DFT results

Task: estimate the r²SCAN result for Ti3Zn (Pm-3m).
Answer: net magnetic moment μ 0.0 Bohr magnetons per atom

Q: What does r2SCAN+rVV10 give for CaY6Te8 (Fm-3m)?
A: The net magnetic moment μ is 0.0 Bohr magnetons per atom.

Q: What does r²SCAN give for PrHS (P6_3/mmc) (remark: 4f moments left out)?
A: The net magnetic moment μ is 0.0 Bohr magnetons per atom.

Task: estimate the r2SCAN+rVV10 result for BeGeN2 (P3m1).
Answer: net magnetic moment μ 0.0 Bohr magnetons per atom

Task: estimate the r²SCAN result for Y2Cu3Ga (Fmmm).
Answer: net magnetic moment μ 0.0 Bohr magnetons per atom

Q: What does r²SCAN give for AlB2-type ZrB2 (P6/mmm)?
A: The net magnetic moment μ is 0.0 Bohr magnetons per atom.

Q: What does r²SCAN give for Na3LiZn2Si2S8 (P-4)?
A: The net magnetic moment μ is 0.0 Bohr magnetons per atom.

Q: What does r²SCAN give for V2ReCo (P4/mmm)?
A: The net magnetic moment μ is 0.0 Bohr magnetons per atom.

Task: estimate the r²SCAN result for cubic HfO2.
Answer: net magnetic moment μ 0.0 Bohr magnetons per atom

Task: estimate the r²SCAN result for V4ZnAl (P4/mmm).
Answer: net magnetic moment μ 0.0 Bohr magnetons per atom

Q: What does r²SCAN give for Ta3N (Fddd)?
A: The net magnetic moment μ is 0.0 Bohr magnetons per atom.

Q: What does r²SCAN give for Y3MgNi2Rh3 (I4mm) (remark: the magnetic order is undecided)?
A: The net magnetic moment μ is 0.1 Bohr magnetons per atom.

Task: estimate the r²SCAN result for WC-type TaC.
Answer: net magnetic moment μ 0.3 Bohr magnetons per atom

Task: estimate the r²SCAN result for MnTi3N4 (I4/mmm).
Answer: net magnetic moment μ 0.0 Bohr magnetons per atom

Q: What does r²SCAN give for ZrWSi (P4/nmm)?
A: The net magnetic moment μ is 0.0 Bohr magnetons per atom.

Task: estimate the r²SCAN result for LiCuMg3S4 (R3m).
Answer: net magnetic moment μ 0.0 Bohr magnetons per atom

Q: What does r²SCAN give for TaNiB (P-62m)?
A: The net magnetic moment μ is 0.0 Bohr magnetons per atom.

Q: What does PBEsol give for Sc2Ti2V3Mo5B8C4 (Amm2)?
A: The net magnetic moment μ is 0.0 Bohr magnetons per atom.

Task: estimate the r²SCAN result for ScTi3V4W4B8C4 (Amm2).
Answer: net magnetic moment μ 0.0 Bohr magnetons per atom

Task: estimate the r²SCAN result for CsK3Ge9 (I4mm).
Answer: net magnetic moment μ 0.0 Bohr magnetons per atom

Q: What does r²SCAN give for Mg2GeO4 (Fd-3m)?
A: The net magnetic moment μ is 0.0 Bohr magnetons per atom.

Q: What does r²SCAN give for Na4AlSi7ON11 (P1)?
A: The net magnetic moment μ is 0.0 Bohr magnetons per atom.

Task: estimate the PBEsol result for YOs4Ge2 (P42/mnm).
Answer: net magnetic moment μ 0.0 Bohr magnetons per atom

Task: estimate the r²SCAN result for HfTi2In (P4/mmm).
Answer: net magnetic moment μ 0.0 Bohr magnetons per atom